Computed values

orthorhombic CsMnO4 (Pnma), (001) surface, 11.9-Å-thick slab | DFT (PBEsol) | ionization energy 7.26 eV
TiGeO4 (I-4m2), (100) surface, 5.6-Å-thick slab | hybrid DFT (HSE06) | electron affinity 4.00 eV
YbZnSn, film, in (11-20) orientation,, around 9 angstroms thick, outermost tin swapped out for indium | hybrid DFT (HSE06) (remark: doubtful) | density of states within about 0.2 eV of the Fermi level 0.467 states/eV per atom
Sc7Co2S2 (Imm2), (010) surface, 20.3 Å film | DFT (r2SCAN) | density of states within about 0.2 eV of the Fermi level 0.794 states/eV per atom
Sn2Ge3Si7 (Cm), Al incorporated on the Ge sublattice (Al_Ge) (next to 2 Ge and 2 Si), on 1 of 9 sublattice sites | hybrid DFT (HSE06) (remark: doubtful: it includes the strain energy of another functional's geometry) | substitution energy 0.60 eV
CuGe (P63/mmc) | r²SCAN+SOC | density of states within about 0.4 eV of the Fermi level 0.312 states/eV per atom
wolframite-type GaTaO4 (P2/c), Ni substituting for Ta, 1 in 4 | DFT (PBEsol) | net spin moment of the cell 1 μB | largest spin moment on one atom 0.261 μB
SrAgP (P63/mmc), (11-20) surface, 8.7-Å-thick slab | PET-OMAD-S+D3(BJ) (machine-learned potential) | surface energy 1.42 J/m2
Ru2Al3 (I4/mmm), (110) surface, 6.5-Å-thick slab | DFT (LDA) | density of states within about 0.2 eV of the Fermi level 0.577 states/eV per atom
Hf6N2O (P-31m), neutral N vacancy, 27-atom cell | DFT (PBEsol) | density of states within about 0.4 eV of the Fermi level 0.603 states/eV per atom
Ti2VSi2 (P4/mbm), Ge incorporated on the Si sublattice (Ge_Si), on 1 of 12 sublattice sites | MS-B86bl | density of states within about 0.4 eV of the Fermi level 0.593 states/eV per atom
BaSrTl2I6 (R3), neutral Sr antisite on the Tl site (Sr_Tl) (site 2 of 2), relative to the pure elements, supercell of 30 atoms | hybrid DFT (HSE06) | defect formation energy -1.09 eV